Computed values

r²SCAN gives MnCoPt (space group I4mm) (on the lattice of MnCoNi) an average DOS within approximately ±0.4 eV of the Fermi level of 0.925 states/eV per atom and a maximum atom-resolved spin moment of 2.657 μ_B.

SCAN predicts that PbSi5Ge6 (space group P3m1) has an average DOS within approximately ±0.4 eV of the Fermi level of 0.115 states/eV per atom.

LDA gives AlZrTaC3 (space group C2/c) an average DOS within approximately ±0.4 eV of the Fermi level of 0.211 states/eV per atom.

SCAN predicts that infinite-layer FeSrO₂ (no spin) has an average DOS within approximately ±0.4 eV of the Fermi level of 0.964 states/eV per atom.

r²SCAN gives Ta2NbN3 (space group P-3m1) an average DOS within approximately ±0.4 eV of the Fermi level of 0.252 states/eV per atom.

LDA predicts that VTaN₂ (space group P6̄) (at 3 GPa) has an average DOS within approximately ±0.4 eV of the Fermi level of 0.217 states/eV per atom.

PBE+D3(BJ) predicts that Sc3B5N8 (space group Imm2) (remark: doubtful) has an average DOS within approximately ±0.4 eV of the Fermi level of 0.118 states/eV per atom.

LDA gives RuZrHfN₃ (space group P2₁/m) (on the lattice of HfZrNbN3) (remark: doubtful) an average DOS within approximately ±0.4 eV of the Fermi level of 0.376 states/eV per atom.

r²SCAN predicts that Si₈C₅Ge₃ (space group Cm) (+2.4% uniaxial strain along [001]) has an average DOS within approximately ±0.4 eV of the Fermi level of 0.111 states/eV per atom, an E_strain of 5.237 meV atom⁻¹ and a longitudinal stress in uniaxial tension (+) or compression (−) of 5.182 GPa.

r²SCAN gives CaMn2P2 (space group P-3m1) (spins ferromagnetic) an average DOS within approximately ±0.4 eV of the Fermi level of 0.579 states/eV per atom, a spin polarization around the Fermi energy of -17.73 % and a maximum atom-resolved spin moment of 2.628 μ_B.

vdW-DF-C09 predicts that GaScBAs3 (space group P63mc) (on the lattice of GaAlBAs3) has an average DOS within approximately ±0.4 eV of the Fermi level of 0.477 states/eV per atom.

PBEsol gives MnMg₆LiO₈ (space group P4/mmm) (+2% biaxial strain in the (100) plane) an average DOS within approximately ±0.4 eV of the Fermi level of 0.045 states/eV per atom, a maximum atom-resolved spin moment of 3.192 μ_B, an E_strain of 6.571 meV atom⁻¹ and a mean in-plane stress σ_∥ (positive = tensile) of 5.409 GPa.

PBEsol gives HfWCr₂N₄ (space group P3m1) (remark: doubtful) an average DOS within approximately ±0.4 eV of the Fermi level of 0.529 states/eV per atom.

PBE gives ordered Ni₂Ge₀.₅Si₀.₅ (space group Pmn2₁) (+1% uniaxial strain along [010]) an average DOS within approximately ±0.4 eV of the Fermi level of 0.435 states/eV per atom.

PBEsol gives Ru₂PdSi₃ (space group P4mm) an average DOS within approximately ±0.4 eV of the Fermi level of 0.503 states/eV per atom.

PBEsol+SOC predicts that Ir₃La (space group R3̄m) has an average DOS within approximately ±0.4 eV of the Fermi level of 0.901 states/eV per atom.

PBEsol predicts that Ga3AlN3P (space group P3m1) (+3% shear strain between [11-20] and [1-100]) has an average DOS within approximately ±0.4 eV of the Fermi level of 0.064 states/eV per atom, an E_strain of 2.845 meV atom⁻¹ and a shear stress component of 2.375 GPa.

PBE predicts that Ruddlesden–Popper bilayer strontium ruthenate (space group I4/mmm) (-2.25% uniaxial strain along [110]) has an average DOS within approximately ±0.4 eV of the Fermi level of 0.417 states/eV per atom, a spin polarization around the Fermi energy of -24.12 %, a maximum atom-resolved spin moment of 1.314 μ_B, an E_strain of 3.916 meV atom⁻¹ and a longitudinal stress in uniaxial tension (+) or compression (−) of -3.664 GPa.

RPBE predicts that SnGeSi (space group Pmm2) has an average DOS within approximately ±0.4 eV of the Fermi level of 0.091 states/eV per atom.

PBEsol predicts that MoTiN₂ (space group Cc) (+1.5% biaxial strain in the (100) plane, other dimensions held) has an average DOS within approximately ±0.4 eV of the Fermi level of 0.390 states/eV per atom, an E_strain of 10.76 meV atom⁻¹ and a mean in-plane stress σ_∥ (positive = tensile) of 11.96 GPa.

PBE predicts that NbTa₂C₃ (space group C2/m) (C2/m order) has an average DOS within approximately ±0.4 eV of the Fermi level of 0.335 states/eV per atom and a ΔE vs. Immm order of 0.326 meV atom⁻¹.

r²SCAN predicts that W₂HfN₃ (space group P3̄m1) has an average DOS within approximately ±0.4 eV of the Fermi level of 0.499 states/eV per atom.

PBEsol predicts that Nb₃Te₄ (space group P6₃/m) has an average DOS within approximately ±0.4 eV of the Fermi level of 0.440 states/eV per atom.

r²SCAN predicts that ZrCo₆SiGe₅ (space group P6̄m2) has an average DOS within approximately ±0.4 eV of the Fermi level of 0.576 states/eV per atom.